| compound | symmetry | case | functional | remark | result |
|---|---|---|---|---|---|
| hydroxylated monoclinic ZrO2(-111) surface (4.5 bridging OH/nm²) | - | surface Zr atom (bonded to 6 O, and to O of the adsorbate; 1.3 Å below the adsorbate-free surface's top heavy atom) beside intact adsorbed MeSO3H, coverage 0.75 per nm² | PBEsol ΔSCF on r²SCAN+rVV10 geometries | its lab check passed, but had no case like this; its calibration, in a metal, may not carry over; at best metastable, as a reacted form is lower; a bond of the surface opens; less sure for a transition metal in a compound | BE(Zr 3d5/2) relative to E_vac of the surface prior to adsorption (single-line experimental calibration) 186.14 eV |
| cubic Mo3Si | Pm-3n, no. 223 | free-standing (100) nanofilm (thickness 0.18 nm), 1 atomic layer, both faces Mo/Si-terminated | RPBE on rescaled r²SCAN geometries | partly reconstructed from the ideal cut; functionals differ widely on its moments | largest atomic moment, m_max 0.81 μB; algebraically smallest magnetic moment on any atom (largest moment defined as positive) -0.81 μB; sum of local magnetic moments per 3-atom cell 0.00 μB |
| hexagonal Zr | P6_3/mmc, no. 194 | beryllium at an interstitial site | optB86b-vdW on r²SCAN geometries | not checked against measurements | heat of solution of Be from bulk beryllium 1.38 eV |
| a-InGaZnO (In:Ga:Zn = 1:2:1) | - | Ga atom (bonded to 4 O; 3.27 Å from the defect) at interstitial H (charge -1; as a hydroxyl; nearest metals In at 2.6 Å, In at 2.6 Å, Ga at 2.7 Å, Ga at 2.8 Å and Ga at 3.0 Å) | LAK on r²SCAN geometries | such values missed their lab check; a learned potential made the glass; metals trap two of the electrons, and in HSE06 such forms are almost never as stable as charge +1; includes a lasting rearrangement of the glass; the sign means little, as η is near 1 | ⁷¹Ga quadrupole coupling constant (C_Q) 18.1 MHz |
| bare c(4×4)β-reconstructed GaAs(001) surface | - | neutral Te atom on As's site, 1.28 nm² cell | r²SCAN+rVV10 | this method missed its lab check; may include the trapping of the dopant's carrier | surface segregation energy relative to the eighth atomic layer (negative when favoured) -0.66 eV; segregation energy from the eighth atomic layer to the second atomic layer (a fourfold site next to two anions) (negative if favourable) -0.49 eV; segregation energy from the eighth atomic layer to the second atomic layer (a threefold site next to one anion) (negative if favourable) -1.08 eV; energy of segregation from the 8th to the 4th atomic layer (negative when favoured) -0.42 eV; segregation energy from layer 8 to layer 6, negative if favorable -0.14 eV |
| bilayer of H-WSTe (Te-W-S from the bottom) on H-WSTe (S-W-Te from the bottom) sliding from AbA BcB to AbA CaC stacking | - | sites lettered from the bottom, anions in capitals | r²SCAN+rVV10 | this method missed its lab check | domain wall width w_shear (FK model) 4.89 nm |
| insertion reaction Al(CH3)2Cl + GeH2 → Al(GeH2CH3)(CH3)Cl in the gas phase | - | - | ωB97X-D3(BJ) | - | Hirshfeld charge at the Al center of the product 0.47 e; Hirshfeld charge at the Ge center of the product 0.13 e |
| a free-standing (001) film of 6 cation layers cut from tetragonal (P42/nmc) Hf0.5Zr0.5O2 | - | indexed on a 3.6 × 3.6 × 5.2 Å cell, Hf and Zr in alternate planes, with 2 H2O taken up on each face per 26 Å² cell | PBEsol on r²SCAN+rVV10 geometries | the same calculation in r2SCAN+rVV10 missed its lab check; the bare film is only metastable; it may have no barrier to the lower form; only metastable | E_ads per H2O on the clean slab (negative if exothermic) -1.278 eV |
| uncharged aqueous species [Fe(C2H4NO2)(OH)(H2O)3] | - | octahedral, quintet, ligand bound by 1 amine N and 1 carboxyl O; ligand, in any protonation state: glycinate | ωB97M-V/SMD//B3LYP-D4 with no outer waters | - | Fe partial atomic charge (IAO) 1.38 e; IAO charge of glycinate -0.78 e; mean IAO fragment charge per aquo ligand 0.06 e; q_IAO(OH ligand) -0.79 e; intrinsic atomic orbital (IAO) charge of the most positive hydrogen 0.426 e; spin population at the Fe center 3.76 |
| hydroxylated monoclinic HfO2(-111), with 2.3 terminal OH and 2.3 bridging OH per nm² | - | ordered monolayer of the silanetriol C4H12O3Si (O-H* + R-Si(OH)3 → O-Si(OH)2R* + H2O, R = butyl) | rev-vdW-DF2 | not checked against measurements; the silanes aren't cross-linked; a small difference, which magnifies errors; at one density or more, protons moved, so the layer isn't quite the equation's product; at one density or more, includes a rearrangement of the surface | differential reaction energy per molecule from 2.29 to 4.58 molecules/nm² (negative = favorable) -0.9 eV |
| MoF6* dissociation to MoF5* + F* on CO/Mo(110) with 10.7 CO species/nm² | - | 1.12 nm² cell | RPBE//rev-vdW-DF2 | the reactant is unbound in this method, so this means little | ETS − EIS, with the adsorbed reactant as initial state 0.32 eV |
| gallium zinc oxide (amorphous, 1 Ga per 1 Zn) | - | O atom (of a hydroxyl; neighbours Ga at 1.89 Å (which has 4 O), Ga at 2.15 Å (5 O); H at 0.999 Å; 1.0 Å from the defect) at interstitial H (charge +1; as a hydroxyl; nearest metals Ga at 2.4 Å, Zn at 2.6 Å, Zn at 2.6 Å, Ga at 2.6 Å and Zn at 2.7 Å), 1 eV broadening, energy scale calibrated to ZnO's measured peak | LAK with a full core hole on r²SCAN geometries | not checked against measurements; a learned potential made the glass | O K-edge σ_abs at peak 1 of 3 0.85 Mb; peak absorption cross section at the oxygen K edge (2nd peak out of 3) 1.39 Mb; σ_peak (O K-edge XAS, peak 3 of 3) 0.38 Mb |
| atomic H on Al3Ta(110), Al termination, precovered by 17.2 H per nm² | - | 1.4 nm² cell | rev-vdW-DF2 | the surface itself rearranges; the search may have missed a lower arrangement of the layer; may include a further rebuilding of the surface | minimum bond length from adsorbed-species hydrogen to surface aluminum 1.59 Å |
| cleavage of the Si-N bond in Si(NH2)2(OH)-NH2 (Si3N4 cluster model) by aqueous F⁻ in the presence of NH4⁺ | - | 3 further explicit waters, etchant at 1 mol/L, its parts already together, associative path | LC-ωPBE-D3(BJ)/SMD//B3LYP-D4 | this method missed its lab check; the change with temperature is unreliable; ωB97M-V's Si-N barriers are far below those from measured etch rates | log10 of the Eyring rate constant per bond (s⁻¹) at 80 °C and 1 M preassociated etchant 6.6 |
| orthorhombic TiSi2 | Cmcm, no. 63 | free-standing (010) nanofilm (thickness 2.25 nm), 16 atomic layers, both faces Si-terminated and cut 1.99 Å above the next Ti layer | DFT (r2SCAN) | - | relaxed interlayer distance between layers 1 and 2 from the top 2.108 Å; relaxed interlayer distance between layers 2 and 3 from the top 0.449 Å; relaxed interlayer distance between layers 3 and 4 from the top 1.639 Å |
| Ru2Al3 | I4/mmm | Zn migration by the vacancy mechanism, on Al's site, paired with a vacancy of Al, rich limits set by the pure elements or spontaneous vacancies, ignoring other compounds | DFT (r2SCAN) | this method missed its lab check; an upper bound; diffusion in real samples may be far faster | activation energy of diffusion with equilibrium vacancies, Ru-rich 2.92 eV; activation energy of diffusion with equilibrium vacancies, Al-rich 4.19 eV |
| vitreous TiSi2O6 | - | one Ne atom | transition-state theory on r²SCAN on r²SCAN+rVV10 geometries | not checked against measurements; a learned potential made the glass; uncertain by an order of magnitude or more; a real film may be far more permeable | log10 of the permeability coefficient in mol/(m·s·Pa) at infinite dilution and 25 °C, median over 5 simulation cells -22.0; log10 of the permeability coefficient in mol/(m·s·Pa) at infinite dilution and 200 °C, median over 5 simulation cells -18.9; log10 of the permeability coefficient in mol/(m·s·Pa) at infinite dilution and 400 °C, median over 5 simulation cells -17.4; log10 of the permeability coefficient in mol/(m·s·Pa) at infinite dilution and 900 °C, median over 5 simulation cells -15.7 |
| clean Co(0001) surface | - | F atom (bonded to W, and to Co of the surface; F-W 1.99 Å, F-surface Co 2.09 Å; one of 2 alike) of intact adsorbed WF6, coverage 1.19 per nm² | r²SCAN ΔSCF on r²SCAN+rVV10 geometries | its lab check passed, but had no case like this; partly dissociated, with a bond stretched by over 18% | F 1s binding energy (referenced to the Fermi level, calibrated to one measured line) 683.97 eV |
| amorphous SiC:H dielectric whose H atomic fraction is 42% (represented by Si40C44H60) | - | reaction Si-C + CH3OH → Si-OCH3 + H-C of one molecule with one Si-C bond, at one 1.88 Å bond picked as typical, with the attacked Si bonded to 3 C and 1 Si, and the leaving C to 2 H and 2 Si at angles of 101°, 113° and 116° to the bond | PBE0-D3(BJ) on r²SCAN+rVV10 geometries | the glass is a bond-switching model | calculated E_LUMO − E_HOMO at Γ for the starting cell without the molecule 4.57 eV; calculated Eg (supercell, Γ, pre-reaction complex) 4.54 eV; calculated Eg (Γ point, TS) 4.59 eV; calculated Γ–Γ gap of the periodic cell in the product configuration 4.56 eV |
| fluorite CaF2 | - | platinum at an interstitial site | r²SCAN with HSE06 band edges | a lower state may be missing; such peaks were too low in GaN | vertical emission energy for radiative electron capture by the +1 state 2.35 eV |
| 4H-SiC | - | vacancy-phosphorus pair (V_C–P_Si), on the quasi-cubic site of C and the quasi-cubic site of Si, net spin 1 μB at charge +2 and 0 μB at charge +1, in a metastable form at charge +1 | DD-r²SCAN | such values missed their lab check | E_rel (q = +2, from the q = +1 geometry) 0.46 eV; Huang–Rhys factor on the q = +2 potential energy surface, starting from the q = +1 structure 8.9; effective mode energy in charge state +2, one-dimensional +2/+1 configuration coordinate 46 meV; E_rel (q = +1, from the q = +2 geometry) 0.46 eV; Huang–Rhys factor on the q = +1 potential energy surface, starting from the q = +2 structure 8.5; effective mode energy in charge state +1, one-dimensional +2/+1 configuration coordinate 47 meV |
| alpha-Al2O3 | - | magnesium-fluorine pair (Mg_Al–F_O), charge +1, spin 1/2, about C1 symmetry, nucleus: F with 2 Al at 1.88 to 2.06 Å and 1 Mg at 1.93 Å, part of the defect, 4.11 Å from the atom with the most spin | PBEsol on HSE06 geometries | HSE06, which gave the structure, may spread the hole too far | spin density integrated over the atom's Voronoi cell 0.000 electrons |
| lanthanum-doped HfO2/SiO2 on (001) silicon | - | Si dangling bond (backed by two Si and one O) with P in place of the Si (charge 0; 0.3 Å into the Si from the Si/SiO2 interface at the channel's lower face; nearest its centre are P at 0.0 Å, O at 1.7 Å and Si at 2.3 Å) in a stack | PBEsol on HSE06 geometries | atoms' shifts narrowly missed their lab check; one small model of the interface | initial-state contribution to the defect-induced O 1s binding-energy shift of an atom 1.7 Å from the defect's center 0.38 eV; mean initial-state Si 2p core-level shift (CLS) in binding energy due to the defect for 2 atoms at 2.3 Å from its centre 0.27 eV; initial-state contribution to the defect-induced Si 2p binding-energy shift of an atom 3.2 Å from the defect's center 0.11 eV; average initial-state Si 2p BE shift due to the defect for the 2 atoms in the lower-valued of 2 groups 3.8 Å from its center -0.02 eV; defect-induced Si 2p core-level binding energy shift (initial-state approximation, single atom at 3.8 Å from the defect centre, higher-valued of 2 groups there) 0.04 eV; mean initial-state Si 2p core-level shift (CLS) in binding energy due to the defect for 3 atoms at 4.0 Å from its centre 0.03 eV |
| borophosphosilicate glass with three B and two P to 14 Si (modelled as Si28B6P4O75) | - | reaction Si-O + H2S → Si-SH + H-O of one molecule with one Si-O bond, at one 1.6 Å bond picked for a low product, with the attacked Si bonded to 4 O, and the leaving O to 1 B and 1 Si at an angle of 140° to the bond | r²SCAN+rVV10 | this method missed its lab check on reaction energies; the glass is a bond-switching model | energy change on reaction, starting from the free gas and the gas-free glass (negative when favoured) 0.06 eV |